Calculated properties

We ran r2SCAN shifted to the HSE06 gap on Na3Sn2ClF6 (R-3c) and found that its energy at which direct absorption first reaches 1 per micrometre is 4.47 eV, its calculated absorption threshold measured from the band-gap energy is 0.24 eV, its energy at which direct absorption first reaches 10 per micrometre is 4.47 eV, its direct absorption coefficient at 589 nm is 0.00 per μm and its ideal solar cell efficiency η (thickness L = 0.5 μm, direct absorption) is 0.0 %.
We ran r²SCAN on Sr$_2$PdZn$_3$ (Fmmm) and found that its ΔE$_f$ is -0.39 eV per atom.